Simulation summary

crystal & system & method & remark & result \\
\hline
bare hexagonal La2O3(0001) & reaction SiMe3(NMe2) → SiMe3* + NMe2* (dissociative adsorption), 1.20 nm² cell & HSE06-D3(BJ)//r2SCAN+rVV10 & not checked against measurements & binding energy before reaction (negative if bound) -1.20 eV; reaction energy relative to the separated reactants -1.53 eV; E(product, best site found) − E(separated reactants) -1.55 eV \\
Si(001)-(2×1) with H on the surrounding sites and one subsurface Ge atom right under the reaction site & reaction Ge2H6(g) → GeH3* + GeH3* (dissociative adsorption) at the two atoms of one dimer (bare Si and bare Si), 2.36 nm² cell & r2SCAN+rVV10 & not checked against measurements & binding energy before reaction (negative if bound) -0.51 eV; reaction energy relative to the separated reactants -2.67 eV \\
m-ZrO₂(-111), clean surface & ligand transfer O* + NbCl5 → O-NbCl4* + Cl*, which hands Cl to a top Zr atom (originally bonded to 6 O), 1.33 nm² cell & rev-vdW-DF2//r2SCAN+rVV10 & not checked against measurements & initial-state adsorption energy E_ads (negative values indicate binding) -2.87 eV; reaction energy from the separated reactants to the product -3.07 eV \\
otherwise H-covered 4H-SiC(000-1) & reaction C2H4(g) → C2H4* (addition to dangling bonds; one C atom bonds to each site) at two neighbouring top atoms (bare C and bare C), 0.98 nm² cell & RPBE//r2SCAN+rVV10 & not checked against measurements; a structure isn't fully relaxed; its electronic state is in doubt & binding energy before reaction (negative if bound) 0.17 eV \\
Ge(111) with one Cl bonded to every outermost Ge atom & etch step (*Ge)GeCl3 + HCl(g) → *GeH + GeCl4(g) (HCl breaking the last Ge-Ge back bond; once the site has reacted with 2 HCl), 1.25 nm² cell & HSE06-D3(BJ)//r2SCAN+rVV10 & not checked against measurements; includes the strain of a crowded layer & initial-state adsorption energy E_ads (negative values indicate binding) -0.18 eV \\
hydroxylated α-cristobalite SiO₂(101) with 4.9 single silanols per nm² & reaction O-TaCl4* + Si2H6 → O-TaHCl3* + SiH2(SiH3)Cl (ligand swap with a co-reactant; following O-H* + TaCl5 → O-TaCl4* + HCl; the grafted Ta is bonded to one O and one OH of the surface), 1.63 nm² cell & RPBE//r2SCAN+rVV10 & not checked against measurements & binding energy before reaction (negative if bound) 0.19 eV; energy change on going from the separated reactants to the separated products 0.08 eV; ΔE_rxn from the separated reactants to the separated products, at the most favourable site found 0.19 eV; product-complex energy relative to the separated reactants (products adsorbed, not yet desorbed) 0.37 eV; energy required to desorb the gaseous product -0.28 eV \\
Si(001)-(2×1)-H surface, one P atom located just below the surface reaction site & reaction SiH4(g) + H* → SiH3* + H2(g) (exchange with a surface group; the molecule's Si atom gives one of its own H atoms to the leaving group, and takes the surface's) at a surface Si atom, 2.36 nm² cell & HSE06-D3(BJ)//r2SCAN+rVV10 & not checked against measurements; its electronic state is in doubt & binding energy before reaction (negative if bound) -0.30 eV; energy change on going from the separated reactants to the separated products -0.26 eV; product-complex energy relative to the separated reactants (products adsorbed, not yet desorbed) -0.30 eV; energy required to desorb the gaseous product 0.04 eV \\
H-terminated GaP(001)-(2×2) & reaction CH3(g) + H* → CH4(g) (abstraction by a radical) at a surface P atom, one H on each dimer, 1.18 nm² cell & rev-vdW-DF2//r2SCAN+rVV10 & not checked against measurements & binding energy before reaction (negative if bound) -0.14 eV; energy change on going from the separated reactants to the separated products -1.44 eV; product-complex energy relative to the separated reactants (products adsorbed, not yet desorbed) -1.59 eV; energy required to desorb the gaseous product 0.15 eV \\
clean ruthenium (0001) surface & reaction aniline → NHPh* + H* (dissociative adsorption), 1.01 nm² cell & r2SCAN+rVV10 & not checked against measurements & binding energy before reaction (negative if bound) -3.48 eV; reaction energy relative to the separated reactants -3.20 eV; E(product, best site found) − E(separated reactants) -3.53 eV \\
Si(100)-(2×1):H,OH in which every dimer carries one OH and one H and every OH sits on the same side of the row & etch step (*Si)2(*SiH)Si(OH) + HBr(g) → (*Si)2SiBr(OH) + *SiH2 (HBr breaking the Si-Si dimer bond), 1.18 nm² cell & RPBE//r2SCAN+rVV10 & not checked against measurements & initial-state adsorption energy E_ads (negative values indicate binding) -0.08 eV; reaction energy from the separated reactants to the product -0.24 eV \\
hydroxylated wurtzite ZnO(0001) with 5.6 bridging OH/nm² & reaction O-ZnEt* + O3 → O-Zn(OOOEt)* (oxidant's insertion; following O-H* + ZnEt2 → O-ZnEt* + C2H6; the grafted Zn is bonded to one O and one OH of the surface), 1.08 nm² cell & rev-vdW-DF2//r2SCAN+rVV10 & not checked against measurements; an electron probably moves on adsorption; its electronic state is in doubt; the polar slab has an unscreened field; the surface has already gained unpaired spins & binding energy before reaction (negative if bound) -1.31 eV \\
clean AlN(11-20) surface & reaction SiH4(g) → SiH3* + H* (dissociative adsorption; SiH3 goes to the N atom and H to the Al atom) at two bonded surface atoms (bare Al and bare N), 1.07 nm² cell & RPBE//r2SCAN+rVV10 & not checked against measurements & binding energy before reaction (negative if bound) -0.14 eV; reaction energy relative to the separated reactants -0.88 eV \\